DFT results

Compound	System	Method	Remark	ρ<sub>film</sub> (5 nm, 295 K) [μΩ cm]	ρ<sub>film</sub> (10 nm, 295 K) [μΩ cm]	ρ<sub>film</sub> (20 nm, 295 K) [μΩ cm]
MnP-type nickel monosilicide	(100)-oriented single crystal, current direction [010], completely diffuse boundary scattering at the surfaces	r²SCAN + a Boltzmann size-effect model	not checked against measurements; its bulk resistivity comes from a calculation that missed its lab check	22.7	16.3	12.7